r2SCAN run on gallium nitride (GaN), (In_Ga–Si_Ga) defect complex finished: complex binding energy for (In_Ga–Si_Ga)^1+ from In_Ga^0 + Si_Ga^1+ (positive if bound) = 0.10 eV
HSE06 run on 4H-SiC in P63mc, O on C's site next to P on C's site finished: complex binding energy for p-type limit, E_F = E_v (positive if bound) = -0.83 eV, complex binding energy for E_F = E_v + E_g/2 (positive if bound) = -0.21 eV, complex binding energy for n-type limit, E_F = E_c (positive if bound) = 1.10 eV, complex binding energy for neutral defects (positive if bound) = 1.10 eV
PBE0 run on α-beryllium oxide, (F_O–H_i) defect complex finished: complex binding energy for (F_O–H_i)^2+ from F_O^1+ + H_i^1+ (positive if bound) = -0.72 eV, complex binding energy for (F_O–H_i)^0 from F_O^1+ + H_i^1- (positive if bound) = 1.60 eV, complex binding energy for (F_O–H_i)^2- from F_O^1- + H_i^1- (positive if bound) = 0.16 eV
PBE0 run on ferroelectric orthorhombic hafnium oxide, (Y_Hf–Y_Hf) defect complex (remark: the host may rearrange around Y_Hf–Y_Hf(+1); the host may rearrange around Y_Hf(+1)) finished: complex binding energy for (Y_Hf–Y_Hf)^1+ from Y_Hf^0 + Y_Hf^1+ (positive if bound) = 0.36 eV